First-principles data

## monoclinic hafnia, complex formed by hafnium-site tin and an interstitial copper atom, charge +2, spin 1/2, about C1 symmetry, nucleus: Cu with 4 O at 1.90 to 1.93 Å, 1 Sn at 2.53 Å and 1 Hf at 2.56 Å, part of the defect and with the most spin
r2SCAN on HSE06 geometries results
remark: transition-metal guests' couplings missed their lab check; the orbital term is left out, and may be large
⁶³Cu anisotropic hyperfine constant b (A∥ = a + 2b): -228 MHz

## low quartz (silica), complex formed by silicon-site zirconium and an interstitial copper atom, charge 0, spin 1/2, about C1 symmetry, nucleus: Cu with 3 O at 2.13 to 2.44 Å and 1 Zr at 2.61 Å, part of the defect and with the most spin
r2SCAN on HSE06 geometries results
remark: transition-metal guests' couplings missed their lab check; this charge is never the stable one; the orbital term is left out, and may be large
⁶³Cu anisotropic hyperfine constant b (A∥ = a + 2b): 25.7 MHz

## BN in F-43m, Cu on B's site, charge +1, spin 3/2, about Td symmetry, nucleus: Cu with 4 N at 1.80 Å, part of the defect and with the most spin
r2SCAN on HSE06 geometries results
remark: transition-metal guests' couplings missed their lab check; the orbital term is left out, and may be large
⁶³Cu anisotropic hyperfine constant b (A∥ = a + 2b): 0.00 MHz